DFT results

LDA on rescaled PBEsol geometries gives the (3 1̄ 1) facet of ruthenium aluminide [#221] (unreconstructed, vicinal to Al-ended (100), lowest-energy edge termination in PBEsol at midway chemical potentials, whose least coordinated atom is Al with 6 neighbours, stoichiometric) (remark: not checked against measurements) a workfunction of 4.21 eV.
transition-state theory on HSE06-D3(BJ)//r²SCAN+rVV10 predicts that H2 adsorbed on methylated amorphous SiO2 (a model of SiOCH), with 2.8 Si-CH3 and 1.4 OH per nm², carrying the product of O-H* + Mo(NtBu)2(NMe2)2 → O-Mo(NtBu)2(NMe2)* + HNMe2 (surface cell area 1.45 nm², p = 10 Pa) (remark: not checked against measurements; one patch of a glass that a learned potential made; the reference surface relaxed to a lower form; the slab may have a lower form) has a log10(θ) at adsorption-desorption equilibrium for the intact molecule, 250 °C, reactions ignored of -7.9.
PBEsol ΔSCF on HSE06 geometries predicts that an O atom (bonded to 2 Si at 1.60 to 1.61 Å with an angle of 137°; 6.2 Å into the amorphous SiO2 from the interface) in a stack of amorphous SiO₂ capped with amorphous HfO₂ (model no. 2) (remark: atoms' shifts narrowly missed their lab check; one small model of the interface; includes this model's interface dipole) has an oxygen 1s binding energy minus its average over the interior of the amorphous HfO₂ layer of 1.83 eV, an initial-state ΔBE(O 1s) vs. mean line in the a-HfO₂ interior of 0.07 eV and a final-state contribution to the O 1s core-level shift relative to the mean line inside the amorphous HfO₂ of 1.76 eV.
r²SCAN+rVV10 predicts that an isolated In adatom on Co(0001) (no reaction with the surface) (remark: this method missed its lab check) has a single-atom adsorption strength relative to the gas-phase atom (higher = more strongly bound) of 3.20 eV.
HSE06 on r²SCAN+rVV10 geometries predicts that polar orthorhombic Hf₀.₅Zr₀.₅O₂ whose cation sites are 3.12% La and 3.12% Al, with 1.56% of the O sites vacant to compensate (fully relaxed, one Hf₁₅Zr₁₅LaAlO₆₃ SQS, uniform switching through the tetragonal P4_2/nmc structure) (remark: not checked against measurements; the tetragonal structure is distorted) has a barrier height for polarization switching of 36.8 meV per formula unit.
hybrid DFT (HSE06) gives O on Te's site beside a vacancy of Te in the same plane in free-standing monolayer 2H-MoTe2 (remark: the spin is unsure; may be a broken-symmetry spin state; such sites, shapes and spins missed their lab check) a net spin magnetic moment (q = -2) of 0.0 μB.
DFT (r2SCAN) predicts that a Ti monovacancy (V_Ti) in pentatitanium trisilicide [#193] (remark: this method missed its lab check on diffusion in compounds; uses lower magnetic states in which it wasn't relaxed) has a migration barrier in the basal plane of 3.18 eV, a basal-plane diffusion activation energy Q, E_f + Em, stoichiometric composition at 300 °C of 5.85 eV, a migration energy Em (∥ c) of 1.69 eV and a defect formation energy plus migration barrier along the c axis, stoichiometric crystal at 300 °C of 4.36 eV.
DFT (r2SCAN) predicts that O-vacancy defect near the interface of an amorphous SiO₂ film on amorphous InGaZnO₄ (layer: amorphous InGaZnO₄, distance from interface 1: 1.3 Å, bonded atoms: 1 Ga + 2 In) (remark: one site in one model; a metastable level in HSE06; the glass itself may hold the carrier; not converged with the cell's size; the same calculation in HSE06 missed its lab check) has an Et − Ev (+1/0), a-InGaZnO₄ of 1.20 eV.
scalar-relativistic r²SCAN predicts that an isolated pair of neutral B and Hf atoms (lowest electronic state found) has a HOMO eigenvalue at an interatomic distance of 0.15 Å of -5.37 eV, a HOMO eigenvalue at an interatomic distance of 0.2 Å of -5.12 eV, a HOMO eigenvalue at an interatomic distance of 0.25 Å of -4.73 eV, a HOMO eigenvalue at an interatomic distance of 0.3 Å of -5.51 eV, a HOMO eigenvalue at an interatomic distance of 0.35 Å of -5.58 eV and a HOMO eigenvalue at an interatomic distance of 0.4 Å of -4.79 eV.
r²SCAN+rVV10 gives a 4-layer stack of InSe in AbbA BaaB AbbA BaaB stacking (stacking listed bottom to top, anions in uppercase) a Δz between the facing atomic planes of layers 1 and 2 (bottom layer = 1) of 3.162 angstrom, a Δz between the facing atomic planes of layers 2 and 3 (bottom layer = 1) of 3.159 angstrom and a Δz between the facing atomic planes of layers 3 and 4 (bottom layer = 1) of 3.162 angstrom.
transition-state theory on ωB97M-V//r²SCAN+rVV10 gives the reaction O-H* + WF6 → O-WF5* + HF at a full inhibitor layer of acetic acid (bound by AcOH + OH* → C2H3O2* + H2O; 5.4 per nm²) on a-Al₂O₃ (7.2 OH/nm²) (surface cell area 1.11 nm², p = 10 Pa) (remark: not checked against measurements; an unconfirmed saddle; one patch of a glass that a learned potential made; the reference layer relaxed to a lower form; the slab has a lower form; with estimated vibrations) an activation energy of the reaction from the adsorbed state, from the local Arrhenius slope at 400 °C of 2.59 eV, a common logarithm of the forward reaction rate coefficient (per second, from the adsorbed state) at 400 °C of -6.1 and a log10 γ (γ = reaction probability per collision) at 400 °C of -20.9.
ωB97X-D3(BJ) gives gaseous Co(O)H⁻ (quartet, anion of: hydridooxocobalt) a harmonic vibrational frequency of mode 1 of 4 (ascending order) of 287 cm⁻¹, a harmonic vibrational frequency of mode 2 of 4 (ascending order) of 288 cm⁻¹, a harmonic vibrational frequency of mode 3 of 4 (ascending order) of 867 cm⁻¹ and a harmonic vibrational frequency of mode 4 of 4 (ascending order) of 1550 cm⁻¹.
r²SCAN-D4//ωB97X-D3(BJ) gives the gas-phase dissociative electron attachment e⁻ + n-Si4H10 → SiH3SiH2SiH2SiH2⁻ + H (parent molecule: tetrasilane) (remark: not checked against measurements) a thermochemical threshold Eth(0 K) of 1.57 eV.
r²SCAN on r²SCAN+rVV10 geometries gives a surface Rh atom (bonded to 9 Rh, and to Cl of the adsorbate; 0.1 Å above the adsorbate-free surface's top heavy atom; one of 7 alike) beside the adsorbed product of the step MoCl5 → MoCl4* + Cl* on Rh(111) (clean surface) (at a coverage of 1.01/nm²) (remark: the product may have lower forms) a Bader charge on Rh in the ground state of 0.05 e, an atoms-in-molecules (AIM) charge on Rh with the core vacancy present and its charge counted of -0.07 e and a highest minus lowest initial-state Rh 3d5/2 core-level shift (CLS) among like atoms of 0.20 eV.
DFT (r2SCAN) predicts that an O atom (bonded to 3 In and 1 Ga; 2.49 Å from the defect) at an O vacancy (charge +2; the missing O was bonded to 3 In; nearest metals In at 2.2 Å, In at 2.2 Å, In at 2.7 Å, In at 3.4 Å and In at 3.6 Å) in In-Ga-Zn oxide (amorphous, 3:1:1 metal atomic ratio) (remark: not checked against measurements; a learned potential made the glass; includes a lasting rearrangement of the glass; without the cell's charged background, about 0.2 eV higher per unit of positive charge; with the core hole its sign may differ) has an O 1s binding energy shift without final-state effects, relative to the O average in the defect-free film of 0.52 eV and an O 1s binding energy shift in the initial-state approximation, relative to the same atom without the defect of 0.22 eV.
ωB97M(2)//PBE0-D3(BJ) predicts that the gas-phase reaction V(OEt)4 + NH3 → V(NH2)(OEt)3 + EtOH (remark: not checked against measurements) has a 298 K reaction enthalpy of 50.9 kJ mol⁻¹.
r²SCAN-D4//ωB97X-D3(BJ) predicts that the electron-induced dipolar dissociation of gaseous H₂CN into H⁻ and HCN⁺ (parent molecule: methaniminyl radical) (remark: not checked against measurements) has a thermochemical threshold Eth(0 K) of 14.07 eV.
LC-ωPBE-D3(BJ)/SMD//B3LYP-D4 predicts that the reaction of [BF(OH)₃]⁻ with HF in water to give [BF₂(OH)₂]⁻ and H₂O (un-ionized molecules at 1 M in pure water, without explicit solvation) (remark: ωB97M-V favors borates' fluorination far too much, to judge by measurements; the continuum hydrates HF too weakly) has a ΔG of reaction (25 °C) of -54.5 kJ mol⁻¹.
PBEsol on r²SCAN+rVV10 geometries predicts that a freestanding ZrO₂ membrane with (010) faces and 4 cation layers, derived from the centrosymmetric Pbcn polymorph (indices in the a, b, c = 5.0, 5.6, 5.2 Å setting, adsorbate-free) (remark: not checked against measurements; the Pbcn crystal isn't quite a minimum; it may have no barrier to the lower form; only metastable) has an E_surf (mean of both faces) of 2.39 J/m^2, a relative energy with the bulk monoclinic (P21/c) phase set to zero of 1132.6 meV per cation and an absolute difference in E_vac between the top and bottom surfaces of 0.01 eV.
r²SCAN+rVV10 predicts that the reaction MoCl5 → MoCl4* + Cl* at a full inhibitor layer of pivalic acid (bound by tBuCOOH → C5H9O2* + ½ H2; 3.9 per nm²), less one molecule per cell, on pristine TiN(100) (surface cell area 1.78 nm²) has a partial charge of the reacting Ti atom at the transition state from Bader analysis of 1.91 e, a partial charge of the reacting Mo atom at the transition state from Bader analysis of 1.80 e and a partial charge of the reacting Cl atom at the transition state from Bader analysis of -0.74 e.
ωB97M(2) with measured sublimation enthalpies gives the reaction Ru(PhEt)(chd)(g) + 8 NH3(g) → Ru(s) + C6H6(g) + 8 HCN(g) + 14 H2(g) (PhEt: ethylbenzene, chd: 1,3-cyclohexadiene) (remark: the same calculation in ωB97M-V missed its lab check) a change in enthalpy on reaction, ΔH, at 298 K of 14.46 eV.
harmonic transition-state theory on rev-vdW-DF2 predicts that Mo(PF₂)(PF₃)₂* dissociation into Mo(PF₃)₂* and PF₂* on Mo(110) (remark: this method missed its lab check on barriers) has a log10 of the forward rate constant in s⁻¹ at 200 °C of 7.9, a log10 of the forward rate constant in s⁻¹ at 300 °C of 8.8, a log10 of the forward rate constant in s⁻¹ at 400 °C of 9.4 and a log10 kb (s⁻¹ per site, unit coverages) at 300 °C of -0.6.
transition-state theory on r²SCAN+rVV10 predicts that the reaction C5H13O3Si* + H* → C5H14O3Si at a full inhibitor layer of trimethoxy(propyl)silane (bound by Si(nPr)(OMe)3 + H* → SiC5H13O2* + CH4O; 2.5 per nm²) on amorphous HfO2 with 6.7 OH per nm² (1.19 nm² cell) (remark: this method missed its lab check on layers' densities and losses; one patch of a glass that a learned potential made) has an Ea for desorption of the gaseous product (Arrhenius, 250 °C) of 1.05 eV, a log10(A_des / s⁻¹) for the gaseous product at 250 °C of 20.0 and a 250 °C desorption rate constant of the gaseous product, as log10(k/s⁻¹) of 9.9.
PBE0-D3(BJ)//ωB97X-D3(BJ) gives the gas-phase dissociative ionization e⁻ + Hf(MeCp)2(OMe) → Hf(MeCp)2⁺ + OCH3 + 2 e⁻ (remark: not checked against measurements) a thermochemical threshold Eth(0 K) of 10.00 eV.
ωB97M-V/SMD//B3LYP-D4 with no outer waters gives the aqueous [Ni(NH₃)₂(H₂O)₄]²⁺ ion (octahedral, S = 1) a Wiberg bond order between nickel and the ammonia nitrogen of 0.24, a lowest Wiberg index between nickel and an aqua ligand of 0.14 and a maximum Ni–OH₂ Wiberg bond index of 0.15.
transition-state theory on optB88-vdW//r²SCAN+rVV10 predicts that the reaction Si-H* + B2H6 → Si-B2H5* + H2 on H–Si(110) (every top-layer Si singly H-terminated) (surface cell area 1.25 nm², p = 10 Pa) (remark: r2SCAN+rVV10 missed its lab check on sticking probabilities; a lower path may exist) has a common logarithm of the net per-site reaction rate in s⁻¹ at 150 °C, competition from other reactions ignored of -16.6, a common logarithm of the net per-site reaction rate in s⁻¹ at 250 °C, competition from other reactions ignored of -13.1, a common logarithm of the net per-site reaction rate in s⁻¹ at 350 °C, competition from other reactions ignored of -10.7 and a common logarithm of the net per-site reaction rate in s⁻¹ at 450 °C, competition from other reactions ignored of -8.9.
RPBE//rev-vdW-DF2 predicts that the reaction TiF4* + Si* → TiF3* + SiF* on Si-terminated C49-TiSi2(021) (axes a < c < b) (remark: DFT didn't follow the whole path) has an E_act vs. separately adsorbed reactants of 0.75 eV.
optB88-vdW//PBE0-D3(BJ) gives the gas-phase reaction CH3CH2C(O)CHCHCCH → CH2C(O)CHCHCCH + CH3 (remark: not checked against measurements) a ΔHr(T = 298 K) of 331.4 kJ mol⁻¹.
rev-vdW-DF2 gives the reaction CNH* → NH* + C* on Al/Ir-terminated IrAl(110) a C-N bond length in the transition state (breaking bond) of 1.88 angstrom, a ν‡ (magnitude of the imaginary frequency, fixed slab) of 493 cm⁻¹, a net QTAIM charge on the adsorbate in the transition state of -1.42 e and a zero-point energy contribution to the forward activation barrier of -0.03 eV.
DFT (r2SCAN) predicts that La₃Pd₄Ge₄ [#71] (r2SCAN-relaxed structure, a < b < c) has a resistivity–mean free path product for transport along a, constant-λ approximation of 12.5 ×10⁻¹⁶ Ω m², a b-axis ρ₀λ figure of merit in the constant-mean-free-path approximation of 17.5 ×10⁻¹⁶ Ω m², a resistivity–mean free path product for transport along c, constant-λ approximation of 30.9 ×10⁻¹⁶ Ω m² and a ratio λ/⟨σ⟩ of mean free path to direction-averaged conductivity (constant λ) of 17.7 ×10⁻¹⁶ Ω m².
PBEsol on r²SCAN+rVV10 geometries predicts that a vacant Ga site at the (101̄0)-oriented 180° domain wall in w-GaN (IDB* boundary (zigzag), defect carrying charge -3, sheet density of one defect per 99 Å²) (remark: not checked against measurements; uncorrected for its images' field, which can attract the wall) has an Eb to the domain wall (positive if attractive) of 0.614 eV and an absolute value of the defect energy difference between the two domains of 0.000 eV.
DFT (r2SCAN) predicts that an In atom (bonded to 5 O; 2.78 Å from the defect) at interstitial H (charge -1; as a hydroxyl; nearest metals Zn at 2.6 Å, In at 2.7 Å, In at 2.8 Å, In at 3.0 Å and Ga at 3.2 Å) in amorphous In-Ga-Zn oxide (In:Ga:Zn = 2:2:1) (remark: not checked against measurements; a learned potential made the glass; metals trap two of the electrons, and in HSE06 such forms are almost never as stable as charge +1; includes a lasting rearrangement of the glass; without the cell's charged background, about 0.2 eV higher per unit of positive charge; with the core hole its sign may differ) has an In 1s binding energy shift without final-state effects, relative to the In average in the defect-free film of 0.06 eV and an In 1s binding energy shift in the initial-state approximation, relative to the same atom without the defect of 0.02 eV.